| Formula | Space group | Functional | Result |
|---|---|---|---|
| Ge4 Pd3 Y2 Zn1 | P-4m2 | r²SCAN | g(E_F) 0.29 per eV per atom |
| Ba3 Cu2 Rb2 S10 Sb2 | C2/m | r2SCAN+rVV10 | elastic constant C46 -2.7 GPa |
| Mn1 Pd1 Se4 Ti1 | Cm | r²SCAN | average volume per atom 20.2 Å³/atom |
| Nb12Sn3Bi | Pmmm | r²SCAN | g(E_F) 1.31 per eV per atom |
| Ca1 Mg9 Sr2 | R-3m | r²SCAN | G-modulus 17.9 GPa; Young's modulus of elasticity 44.8 GPa; Poisson's ratio 0.25; theoretical density 2.07 g/cm^3; hydrostatic bulk modulus 29.9 GPa; universal anisotropy factor A_U 0.10 |
| Zr2Co2Ir | Immm | r²SCAN | partial DOS of Zr 4d states at E_F per eV and Zr atom 0.79; partial DOS of Co 3d states at E_F per eV and Co atom 0.59; partial DOS of Ir 5d states at E_F per eV and Ir atom 0.46 |
| orthorhombic Bi₂MoO₆ | - | r²SCAN | ratio of bulk to shear moduli (K/G) 1.00; longitudinal sound velocity 3.64 km s⁻¹; S-wave velocity V_S 2.38 km s⁻¹; mean sound speed 2.61 km s⁻¹; Debye temperature 323 K; lower limit of lattice thermal conductivity 0.81 W/mK |
| MnVSe4 | C2/m | r2SCAN+rVV10 | Mn 3d orbital occupancy per atom 5.4; normalized first moment of the occupied Mn 3d projected density of states about E_F -3.43 eV; V 3d orbital occupancy per atom 3.7; normalized first moment of the occupied V 3d projected density of states about E_F -2.11 eV; Se 4p orbital occupancy per atom 4.5; normalized first moment of the occupied Se 4p projected density of states about E_F -3.04 eV |
| Hf1 Sn1 Ti2 | P4/mmm | r²SCAN | reflectance trough wavelength 480 nm; reflectance at the local minimum of the reflection spectrum 44 % |
| V2CoRhGe2 | Pm | r²SCAN | elastic constant C11 299 GPa; elastic constant C12 139 GPa; elastic constant C13 129 GPa; elastic constant C22 293 GPa; elastic constant C23 129 GPa; elastic constant C33 312 GPa |
| In4 Pd2 Rh1 | I4/mmm | r²SCAN | bulk elastic modulus 121 GPa |
| ordered Mg₀.₅Hg₀.₅SiAs₂ | I-4 | HSE | calculated band-gap energy 1.49 eV |
| Ag4 Cd1 Ge2 S7 | Cc | r²SCAN | hole effective mass along the b axis 1.2 m0; hole effective mass m_h* at 4° from [001] 1.2 m0; effective mass of holes at 4° to the bc-plane normal 9.6 m0 |
| F4 O1 Rb2 S1 | Cmcm | r²SCAN | electron density-of-states effective mass 5.1 m0; electron effective density of states (Nc) at 300 K 2.9e+20 cm^-3; ΔE to next CB 0.02 eV; hole effective mass 15 m0; hole DOS effective mass 22 m0; effective valence band density of states (300 K) 2.6e+21 cm^-3 |
| Mo1 Pd4 Pt1 | P2/m | r²SCAN | partial DOS of Mo 4d states at E_F per eV and Mo atom 1.48; partial DOS of Pd 4d states at E_F per eV and Pd atom 0.62; partial DOS of Pt 5d states at E_F per eV and Pt atom 0.64 |
| ordered La₃AsSe₀.₅S₁.₅ | C2/m | r2SCAN+rVV10 | imaginary part of the dielectric constant due to interband transitions at 0.5 eV 20; imaginary part of the dielectric constant due to interband transitions at 0.75 eV 4.5; imaginary part of the dielectric constant due to interband transitions at 1 eV 1.9; imaginary part of the dielectric constant due to interband transitions at 1.25 eV 1.2; imaginary part of the dielectric constant due to interband transitions at 1.5 eV 0.91; imaginary part of the dielectric constant due to interband transitions at 2 eV 1.3 |